- AlCo2Ge2 (P-3m1), on the lattice of Co2AlSi2: PBEsol electron-phonon resistivity at 300 K 10.1 μΩ-cm
- ScPt2Ga (P63/mmc): PBEsol electron-phonon resistivity at 300 K 26.0 μΩ-cm
- Zr6ZnP2 (P-62m): r²SCAN electron-phonon resistivity at 300 K 60.8 μΩ-cm
- AlCu7 (P-6m2): PBEsol electron-phonon resistivity at 300 K 3.6 μΩ-cm
- IrRu (P-6m2): r²SCAN electron-phonon resistivity at 300 K 8.7 μΩ-cm
- W3Nb (P42/mmc): r²SCAN electron-phonon resistivity at 300 K 31.1 μΩ-cm
- W2TiC2 (Immm): PBEsol electron-phonon resistivity at 300 K 18.9 μΩ-cm
- Ti2ScB6 (P6/mmm): PBEsol electron-phonon resistivity at 300 K 6.2 μΩ-cm
- CoZrGe2 (P4/nmm): r²SCAN electron-phonon resistivity at 300 K 20.5 μΩ-cm
- BaPdInGa (R3m): PBEsol electron-phonon resistivity at 300 K 58.5 μΩ-cm
- IrRuGe2 (Pmc21): PBEsol electron-phonon resistivity at 300 K 59.4 μΩ-cm
- Li (Im-3m): r²SCAN electron-phonon resistivity at 300 K 9.9 μΩ-cm [measured: resistivity 8.55 μΩ cm (bcc, 273 K)]
- HfTiAuCu (P4mm): r²SCAN electron-phonon resistivity at 300 K 19.5 μΩ-cm
- ScHfTi2N4 (P2/m): PBEsol electron-phonon resistivity at 300 K 16.3 μΩ-cm
- CuRhIrSi (F-43m): PBEsol electron-phonon resistivity at 300 K 5.7 μΩ-cm
- AlWNb (I4mm): PBEsol electron-phonon resistivity at 300 K 34.1 μΩ-cm
- fluorite-type CoSi2 (Fm-3m), +3% biaxial strain in the (110) plane, other dimensions held: r²SCAN electron-phonon resistivity at 300 K 11.5 μΩ-cm [measured: unstrained CoSi2 (Fm-3m): resistivity 17.2 μΩ cm (single crystal, 298 K, high residual resistivity from defects)]
- ZnScIrPt (F-43m): r²SCAN electron-phonon resistivity at 300 K 11.0 μΩ-cm
- Cu2TiGe (P4/mmm): r²SCAN electron-phonon resistivity at 300 K 24.4 μΩ-cm
- Cu2Mo (P6/mmm): PBEsol electron-phonon resistivity at 300 K 23.5 μΩ-cm
- Ga2InAuBa (Imm2), on the lattice of BaZnInGa2: PBEsol electron-phonon resistivity at 300 K 19.5 μΩ-cm
- YSc2 (I4/mmm): PBEsol electron-phonon resistivity at 300 K 50.8 μΩ-cm
- AgPt2Ru (P4/mmm): PBEsol electron-phonon resistivity at 300 K 13.0 μΩ-cm
- TaNb3 (Fm-3m): r²SCAN electron-phonon resistivity at 300 K 18.2 μΩ-cm